Calculated properties

According to HSE06 hybrid DFT, Ga on Si's site next to In on Si's site in diamond cubic Si (space group Fd-3m) (in its lowest form at each charge) (remark: the pair may not be bound) has a ΔV<sub>rel</sub> (q = -2, E<sub>F</sub> = E<sub>V</sub>) of 14.5 Å^3, a charge-state -2 relaxation volume, Fermi level pinned to the conduction band edge of 20.2 Å^3, a dΔE_f/dε for (001) in-plane biaxial strain (positive in tension), q = -2, ε<sub>F</sub> = 0 at the VBM of -112 meV/%, a strain derivative of the defect formation energy for uniaxial stress along [110] (tensile strain positive), charge state -2, E<sub>F</sub> at the VBM, minimum over defect orientations of -54 meV/% and a max ∂E<sub>form</sub>/∂ε for [110] uniaxial stress, tension positive, maximum taken over orientations, charge state q = -2, ε<sub>F</sub> = VBM of -50 meV/%.

According to r²SCAN on PBEsol geometries, randomly placed interstitial O atoms in Ru (space group P63/mmc) (12.0 per 100 lattice sites) has a DOS at E<sub>F</sub> of 0.78 states/(eV atom).

According to transition-state theory on HSE06-D3(BJ)//r²SCAN+rVV10, Mo(CO)6 adsorbed on a full inhibitor layer of benzotriazole (bound by benzotriazole + OH* → C6H4N3* + H2O; 3.6 per nm²) on a-Al<sub>2</sub>O<sub>3</sub> with an OH site density of 7.2 sites/nm² (1.11 nm² slab cell, gas phase at 10 Pa) (remark: not checked against measurements; one patch of a glass that a learned potential made; the slab has a lower form; with estimated vibrations) has a log10 θ<sub>mol</sub>,eq (fractional, non-reactive) at 250 °C of -7.2.

At the LAK on r²SCAN geometries level, an O atom (bonded to 2 In and 1 Zn; to 2 In, 1 Ga and 1 Zn without the defect; 3.02 Å from the defect) at an O vacancy (charge +2; the missing O was bonded to 2 In and 1 Ga; nearest metals Ga at 2.4 Å, In at 2.5 Å, In at 2.5 Å, Ga at 3.0 Å and Zn at 3.1 Å) in amorphous InGaZnO4 (remark: such values missed their lab check; a learned potential made the glass) shows a ¹⁷O quadrupole coupling constant (C_Q) of 4.63 MHz.

At the RPBE//r²SCAN+rVV10 level, the etch step (*O)Si(CH3)3 + HF(g) + HF(g) → *OH + HF(g) + SiF(CH3)3(g) (HF breaking the last Si-O back bond, with a second HF as the proton's relay) on silylated alpha-cristobalite SiO<sub>2</sub> (101) surface, 2.4 O-SiMe3 and 2.4 OH per square nanometer (1.63 nm² surface cell) (remark: not checked against measurements) shows a co-adsorption energy of both molecules before reaction (negative if bound) of -0.38 eV, an energy of reaction between the separated reactants and the separated products of -1.60 eV, a reaction energy from the separated reactants to the adsorbed products, before desorption of -1.55 eV and an E<sub>des</sub>,total (both gaseous products) of -0.05 eV.

At the RPBE//rev-vdW-DF2 level, NCH2CH2N adsorbed on Al/Ni-terminated NiAl(110) (remark: the same calculation in rev-vdW-DF2 missed its lab check) shows an energy of formation from NH<sub>3</sub>(g), CH<sub>4</sub>(g) and H<sub>2</sub>(g) of 3.44 eV.

According to r²SCAN on HSE06 geometries, C on Si's site next to interstitial O in β-Si3N4 (space group P63/m) (charge -1, spin 1/2, about C1 symmetry, nucleus: Si with 4 N at 1.71 to 1.74 Å, 1.71 Å from the atom with the most spin) (remark: this charge is never the stable one; the isotropic part lacks core polarization) has an isotropic HFCC of ²⁹Si of 31.8 MHz and a ²⁹Si dipolar hyperfine coupling T (A∥ = a<sub>iso</sub> + 2T) of -1.28 MHz.

According to DD-r²SCAN, Re on the Hf site in monoclinic HfO<sub>2</sub> (total magnetic moment 1 μB for q = -2 and 0 μB for q = -3, metastable configuration at q = -2) (remark: one charge is never the lowest (negative U); the host also self-traps holes; such values missed their lab check) has a luminescence band width at 0 K for capture of a hole by the defect with charge -3 of 0.49 eV.

According to transition-state theory on rev-vdW-DF2//r²SCAN+rVV10, the reaction Ru(dmbd)(CO)3 → Ru(CO)3* + dmbd* (Ru(dmbd)(CO)3 = tricarbonyl(2,3-dimethylbutadiene)ruthenium) at a full inhibitor layer of butanethiol (bound by BuSH → C4H9S* + ½ H2; 5.6 per nm²) on bare TiN(100) (1.78 nm² cell, gas at 10 Pa) (remark: not checked against measurements; from a constrained structure, not a true saddle; its electronic state is in doubt; the inhibitors move aside, over an unknown barrier; the reference layer relaxed to a lower form; with estimated vibrations) has a base-10 logarithm of the unimolecular rate constant from the adsorbed state in s⁻¹ at 250 °C of -53.2.

At the PBEsol + Boltzmann transport with a constant mean free path level, hexagonal CuS (geometry optimized at the r²SCAN level) (remark: the same calculation in r2SCAN missed its lab check; so anisotropic that a polycrystal's value can lie far from the mean) shows a n<sub>H</sub>(295 K) from the magnitude of the mean Hall coefficient of 1.30 ×10²² cm⁻³ and a Hall mobility μ<sub>H</sub> at 295 K per nanometer of mean free path of 2.19 cm² V⁻¹ s⁻¹.

According to TASK on r²SCAN geometries, R3m InGaZnO<sub>4</sub> with 25% of the Ga atoms replaced by Sb (3.1×10²¹ cm⁻³) (crystal with separate Ga and Zn layers, neutral dopants in a periodic supercell, undoped r2SCAN lattice parameters, without SOC) (remark: not checked against measurements) has a calculated in-gap impurity band centroid above the valence band edge of 1.72 eV, a calculated in-gap impurity band minimum (energy above the VBM) of 0.87 eV, a calculated upper edge of the in-gap impurity band relative to the VBM of 1.98 eV, an in-gap impurity band (IB) occupancy of 100 %, a Sb character of the in-gap impurity band of 32 % and a degree of localisation of the in-gap impurity band on the atoms neighbouring Sb of 55 %.

According to DD-r²SCAN, a vacancy on the C sublattice paired with As on the Si site in 4H-SiC (ground-state configuration in each charge state) (remark: not checked against measurements) has a ΔV<sub>rel</sub> (q = -1, E<sub>F</sub> = E<sub>V</sub>) of 1.3 Å^3, a charge-state -1 relaxation volume, Fermi level pinned to the conduction band edge of 0.9 Å^3, a dΔE_f/dε for (001) in-plane biaxial strain (positive in tension), q = -1, ε<sub>F</sub> = 0 at the VBM of 54 meV/%, a strain derivative of the defect formation energy for uniaxial stress along [100] (tensile strain positive), charge state -1, E<sub>F</sub> at the VBM, minimum over defect orientations of -98 meV/% and a max ∂E<sub>form</sub>/∂ε for [100] uniaxial stress, tension positive, maximum taken over orientations, charge state q = -1, ε<sub>F</sub> = VBM of 137 meV/%.

According to DFT (PBEsol), a coherent periodic TiO<sub>2</sub>/HfO<sub>2</sub> multilayer in the anatase structure with (100)-oriented layers (1 and 1 cation planes in turn, stress-free, space group P21/m, the ideal anatase cell's axes, single domain at 0 K and fixed strain) (remark: the same calculation in r2SCAN+rVV10 missed its lab check) has a lowest principal static dielectric constant of 12.6, a middle eigenvalue of the static dielectric tensor of 27.4 and a max. principal static k-value of 52.0.

According to HSE06 (relaxed in HSE06), interstitial fluorine in amorphous indium gallium zinc oxide (In:Ga:Zn = 1:4:1) (fluoride site at q = -1, bond lengths F–Ga 2.02 Å and F–In 2.11 Å, E<sub>F</sub> at the CBM, referenced to ½F<sub>2</sub>) (remark: a learned potential made the glass; not checked against measurements; one site in one model) has a formation energy at charge -1 of -3.51 eV.

At the B2GP-PLYP-D3(BJ)//ωB97X-D3(BJ) level, the gas-phase dissociative electron attachment e⁻ + InCpCl2 → InCpCl + Cl⁻ (remark: not checked against measurements) shows a 0 K thermochemical limit for the reaction of 0.11 eV.

According to ωB97X-D3(BJ), the reactant complex of the gas-phase reaction MoOCl4 + Si(NH2)(OSiH3)3 → MoO(NH2)Cl3 + SiCl(OSiH3)3 (singlet; second reactant: a molecular model of an amino group on oxide; surface modeled: silicon oxynitride) has a ΔS(298 K, 1 bar) relative to separated reactants of -198.8 J/(mol K) and a net Hirshfeld charge on the first reactant moiety of 0.00 e.

At the r²SCAN+rVV10 level, HfO<sub>2</sub> (polar orthorhombic, No. 29) doped with Ga and Nb on 12.5% and 12.5% of the cation sites respectively (fully relaxed, single Hf<sub>24</sub>Ga<sub>4</sub>Nb<sub>4</sub>O<sub>64</sub> SQS) shows an ECN(O) of 3.2 and an average bond length l<sub>av</sub> of O of 2.090 Å.

At the HSE06 hybrid DFT level, the β-Ga<sub>2</sub>O<sub>3</sub> (-201) twin boundary (remark: from thin grains and few k-points, so it can be tenths of an eV off) shows a calculated E<sub>g</sub> of 4.06 eV, an energy of the highest occupied state relative to the bulk valence-band top of 0.10 eV and an E<sub>LUL</sub> − E<sub>CBM</sub>,bulk of -0.02 eV.

According to r2SCAN meta-GGA, 4H-SiC (P63mc) with Ga on 6.25% of the C sites (3.0×10²¹ cm⁻³) (periodic array of neutral dopants, site beside 4 Si (hexagonal), at the undoped r2SCAN lattice, site symmetry 3m) (remark: not checked against measurements; another form is close in energy, and other methods may prefer it) has a mean NN distance d<sub>NN</sub> of Ga of 2.135 Å, a min. NN distance of Ga of 2.130 Å, a length of the longest bond between gallium and its nearest neighbours of 2.136 Å, a Ga displacement from the substitutional site of 0.07 Å, an average first-shell distance around the replaced atom in the undoped lattice of 1.886 Å and an average linear lattice strain if the cell were allowed to relax of 1.710 %.

At the r²SCAN on HSE06 geometries level, Mn on the Ga site in alpha-GaN (charge 0, spin 2, about C3v symmetry, nucleus: Ga with 4 N at 1.94 to 1.95 Å, 4.5 Å from the atom with the most spin, mean of 3 alike) shows a C<sub>Q</sub>(⁶⁹Ga) of 1.74 MHz and an integrated spin magnetization in the atom's Voronoi volume of 0.000 electrons.

According to scalar-relativistic CCSD(T), the Se–Nb pair (neutral atoms, isolated) (head-on approach along the lowest potential curve found, at the stated c.m. energy) (remark: not checked against measurements; less sure, as one determinant describes the pair poorly) has a classical turning point at 100 eV of 1.124 Å.

At the PBE0-D3(BJ)//ωB97X-D3(BJ) level, the gas-phase ion-pair formation e⁻ + WO2(NMe2) → WO2⁻ + NMe2⁺ + e⁻ (remark: not checked against measurements; a ground state's spin is unsure; the ion is taken intact, though it has a lower isomer) shows a 0 K thermochemical limit for the reaction of 10.89 eV.

At the HSE06 hybrid DFT level, a stack of pseudomorphic GaP on Si(001) (interface number 2) (remark: not checked against measurements) shows a conduction band offset (CBM of GaP less that of Si) of 0.34 eV.

At the LAK on r²SCAN geometries level, an O atom (of a hydroxyl; neighbours Ga at 2.05 Å (which has 5 O), Zn at 2.09 Å (4 O), Zn at 2.30 Å (5 O); H at 0.971 Å; 0.97 Å from the defect) at interstitial H (charge -1; as a hydroxyl; nearest metals Zn at 2.4 Å, Zn at 2.5 Å, Ga at 2.5 Å, Zn at 2.8 Å and In at 3.1 Å) in amorphous indium gallium zinc oxide with an atomic ratio of In:Ga:Zn = 1:3:2 (remark: such values missed their lab check; a learned potential made the glass; metals trap two of the electrons, and in HSE06 such forms are almost never as stable as charge +1; includes a lasting rearrangement of the glass) shows a ¹⁷O quadrupole coupling constant (C_Q) of -6.30 MHz and a η<sub>Q</sub> of 0.24.

At the ωB97M-V//ωB97X-D3(BJ) level, the reaction BiF<sub>3</sub>(g) → BiF<sub>2</sub>(g) + F(g) (remark: not checked against measurements) shows a bond dissociation energy D_0 of 4.37 eV.

At the ωB97M-V/SMD//B3LYP-D4 with no outer waters level, [FeCl<sub>3</sub>(OH)]2− in water (tetrahedral, quintet) shows a net atomic charge of iron from intrinsic atomic orbitals of 1.26 e, an average Cl ligand charge (IAO) of -0.82 e, a hydroxo ligand charge q(OH) from IAO population analysis of -0.79 e, a max q<sub>IAO</sub>(H) of 0.368 e and a Fe spin population of 3.72.

At the HSE06 on r²SCAN+rVV10 geometries level, polar orthorhombic (Pca21) HfO2 with Al on 3.12% of the cation sites and F on 1.56% of the anion sites (stress-free, one quasi-random Hf31AlO63F cell, uniform polarization reversal with the polar and spacer layers swapping roles) shows a calculated energy band gap (at the transition state) of 6.7 eV.

At the r2SCAN meta-GGA level, the D022 Al3Nb(112) / 7 atomic planes of N-terminated rock-salt TiN(111) / D022 Al3Nb(112) junction (listed from the bottom up, matched at 3:10:3 surface cells, strained by up to 3.1%, each crystal's close-packed rows turned from the last one's by 28° then 28°, the two leads aligned) (remark: an idealized interface; a lower structure may exist) shows an interplanar spacing across the interface between the lower Al<sub>3</sub>Nb and the TiN of 1.04 Å, a shortest Al-N contact at the bottom TiN-on-Al<sub>3</sub>Nb interface of 1.93 Å, a shortest Al-Ti contact at the bottom TiN-on-Al<sub>3</sub>Nb interface of 2.84 Å, a shortest Nb-N contact at the bottom TiN-on-Al<sub>3</sub>Nb interface of 2.03 Å and a shortest Nb-Ti contact at the bottom TiN-on-Al<sub>3</sub>Nb interface of 2.85 Å.

According to LAK ΔSCF on r²SCAN geometries, an In atom (with a share of the trapped electrons; neighbours O at 2.11, 2.17 and 2.19 Å; nearest metal In at 2.91 Å; 3.69 Å from the defect) at interstitial H (charge -1; as a hydroxyl; nearest metals Zn at 2.5 Å, Ga at 2.5 Å, In at 2.8 Å, Zn at 2.8 Å and In at 3.0 Å) in amorphous indium gallium zinc oxide with an atomic ratio of In:Ga:Zn = 2:2:1 (remark: not checked against measurements; a learned potential made the glass; metals trap two of the electrons, and in HSE06 such forms are almost never as stable as charge +1; without the cell's charged background, about 0.2 eV higher per unit of positive charge) has an In 3d core-level binding energy shift relative to the In average in the defect-free film of -0.18 eV.

At the r²SCAN+rVV10//rev-vdW-DF2 level, an adlayer of C<sub>6</sub>H<sub>6</sub> on Al-terminated γ-TiAl(110) (surface cell area 1.83 nm²) (remark: not checked against measurements; the slab's lower magnetic state isn't used) shows a mean adsorption energy (per adsorbate, negative for favorable adsorption) at a surface density of 0.5 nm⁻² of -0.50 eV, a mean adsorption energy (per adsorbate, negative for favorable adsorption) at a surface density of 1.1 nm⁻² of -0.50 eV, a mean adsorption energy (per adsorbate, negative for favorable adsorption) at a surface density of 1.6 nm⁻² of -0.49 eV, a mean adsorption energy (per adsorbate, negative for favorable adsorption) at a surface density of 2.2 nm⁻² of -0.49 eV and a mean adsorption energy (per adsorbate, negative for favorable adsorption) at a surface density of 2.7 nm⁻² of -0.48 eV.

At the ωB97M-V//ωB97X-D3(BJ) level, the pre-reactive complex for the protonolysis reaction IrCl(CO)<sub>3</sub> + N<sub>2</sub>H<sub>4</sub> → Ir(NH<sub>2</sub>NH)(CO)<sub>3</sub> + HCl in the gas phase (singlet state) (remark: not checked against measurements) shows an enthalpy change from the free reactants at 298 K of -29.4 kJ/mol.

At the ωB97M-V/SMD//B3LYP-D4 with 12 explicit outer waters level, the aqueous half-reaction [Mn(OH)4(H2O)2]⁻ + e⁻ ⇌ [Mn(OH)4]²⁻ + 2 H2O (remark: the method's mean absolute error on like measurements is 0.19 V) shows a standard-state reduction potential referenced to SHE of -0.31 V.